| Formula | Case | Theory | Remark | N 1s BE (vs. E_vac of the adsorbate-free surface, one-point calibration to experiment) [eV] |
|---|---|---|---|---|
| (101)-oriented α-cristobalite SiO2 with a single-silanol surface concentration of 4.9 × 10¹⁴ cm⁻² | N atom (in a molecule with no bond to the surface; bonded to 2 C and Zr; one of 4 alike) of intact adsorbed Zr(NMe2)4, adsorbate coverage of 0.61 per nm² | r2SCAN ΔSCF on r2SCAN+rVV10 geometries | its lab check passed, but had no case like this; at best metastable, as a reacted form is lower | 403.52 |